{"formula": "CH3OH* dissociation into CH3* and OH* on Co(0001)", "xc": "RPBE//rev-vdW-DF2", "remark": "not checked against measurements", "reaction energy (each species adsorbed separately) [eV]": -0.54}
{"formula": "hexagonal La2O3", "case": "F dopant on an O site, charge 0, spin 1/2, on the O site with 6 La at a mean 2.73 Å, about C3v symmetry, nucleus: La with 7 O at 2.35 to 2.73 Å, 3.88 Å from the atom with the most spin, mean of 3 alike", "xc": "r2SCAN on HSE06 geometries", "remark": "this charge is never the stable one; the defect's images may have set the spin's place", "net spin on the atom (in its Voronoi cell) [electrons]": 0.002}
{"formula": "monoclinic HfO2 (P21/c), 6.25% Si on cation sites, with adjacent dopant planes stacked along the polar phase's c axis", "case": "unstrained Hf30Si2O64 supercell", "xc": "HSE06", "remark": "not checked against measurements", "theoretical band gap (counting any defect levels) [eV]": 5.82}
{"formula": "a-InGaZnO4 (6.9 OH/nm²)", "case": "reaction O-H* + SiCl4 → O-SiCl3* + HCl (first ligand exchange), cell area 1.16 nm²", "xc": "transition-state theory on r2SCAN+rVV10", "remark": "this method missed its lab check on barriers; a higher saddle may lie on the way; one patch of a glass that a learned potential made", "log10 of the rate constant of crossing the barrier in s⁻¹ (from the adsorbed state, 100 °C)": 5.5, "log10 of the rate constant of crossing the barrier in s⁻¹ (from the adsorbed state, 200 °C)": 7.3, "log10 of the rate constant of crossing the barrier in s⁻¹ (from the adsorbed state, 300 °C)": 8.4, "log10 of the rate constant of crossing the barrier in s⁻¹ (from the adsorbed state, 400 °C)": 9.2}
{"formula": "tricarbonyl(1,3-cyclohexadiene)ruthenium adsorbed on Si(100)-(2×1), with one OH and one H on each dimer, and every OH on the same side of the row", "case": "non-dissociative adsorption, θ = 0.85 nm⁻²", "xc": "r2SCAN+rVV10", "deformation energy of the surface [eV]": 0.10, "deformation energy of the adsorbate [eV]": 0.01, "interaction energy of the deformed adsorbate and surface [eV]": -0.74, "nonlocal dispersion term of the adsorption energy [eV]": -0.41}
{"formula": "atomic oxygen incorporated interstitially just below the Si-terminated (110) facet of Mo3Si", "case": "O areal density 1.5 nm⁻², energetically preferred site between 2.15 and 4.3 Å deep", "xc": "rev-vdW-DF2", "largest displacement of a host atom [Å]": 0.43, "strain energy of the host lattice [eV]": 1.37}
{"formula": "interstitial H at the (114)[1-10] symmetric tilt grain boundary in C11b MoSi2", "case": "one solute atom per 0.81 nm²", "xc": "RPBE", "remark": "not checked against measurements; the fracture surfaces are metastable", "Rice-Wang change in the work of separation per solute atom (negative if embrittling) (solute left where the cleavage finds it) [eV]": -0.30}
{"formula": "gas-phase reaction HfCl3 → HfCl2 + Cl", "xc": "ωB97M(2)//PBE0-D3(BJ)", "remark": "not checked against measurements", "bond dissociation enthalpy at 298 K [kJ/mol]": 498.9}